Calculated properties

crystal & case & method & remark & result \\
\hline
reaction Mo(CH2CHCH2)Cp(CO)2* + O* → Mo(CH2CHCH2)Cp(CO)* + CO2* on Mo(321) & - & harmonic transition-state theory on optB88-vdW//rev-vdW-DF2 & the same calculation in rev-vdW-DF2 missed its lab check on barriers; an adsorbate's ring lies on the surface, and has nearly left its metal; the barrier may be too low, as DFT didn't follow the whole path & common logarithm of the rate constant of the forward reaction in s⁻¹ per site, at 200 °C and unit coverages -11.6; common logarithm of the rate constant of the forward reaction in s⁻¹ per site, at 300 °C and unit coverages -7.3; common logarithm of the rate constant of the forward reaction in s⁻¹ per site, at 400 °C and unit coverages -4.2; log10 of the reverse reaction rate per site in s⁻¹ at unit coverages and 300 °C -4.0 \\
the reaction Si2H6* → 2 SiH3* on Ni/Si-terminated NiSi(111) precovered with 1.9 (Cp) per nm² & 1.54 nm² cell & harmonic transition-state theory on r²SCAN+rVV10//rev-vdW-DF2 & the same calculation in rev-vdW-DF2 missed its lab check on clean surfaces' barriers; only an estimate, as no saddle converged & log10(k$_{f}$/s⁻¹) at 200 °C 6.8; log10(k$_{f}$/s⁻¹) at 300 °C 7.4; log10(k$_{f}$/s⁻¹) at 400 °C 7.8; log10 of the reverse reaction rate per site in s⁻¹ at unit coverages and 300 °C -6.1; log10(reaction probability per collision from the gas) at 300 °C, site blocking by the layer ignored -3.8 \\